Simulation summary

Calculations on ScAlN2 in C2/m, No. 12 with DFT-PBE yield a mean Al-site bond distance (CN = 4) of 1.996 Å. With DFT-PBE, we obtain for Al8P7Sb in Cm, No. 8 a mean Al-site bond distance (CN = 4) of 2.424 Å.